DFT results

When the reaction [C2H3O2]* + WF6 → F* + [C2H3O2]WF5 at a full inhibitor layer of acetic acid (bound by AcOH + NH2* → C2H3O2* + NH3; 4.3 per nm²), less one molecule per cell, on amorphous Si3N4 with 4.3 NH2 and 4.3 NH per nm² (1.16 nm² cell) is calculated with r²SCAN+rVV10 (remark: an unconfirmed saddle; one patch of a glass that a learned potential made; the slab has a lower form), the length of the reacting W–O bond in the transition-state structure is 2.12 Å, the length of the reacting F–Si bond in the transition-state structure is 1.73 Å, the length of the reacting W–F bond in the transition-state structure is 2.34 Å and the length of the reacting O–Si bond in the transition-state structure is 1.94 Å.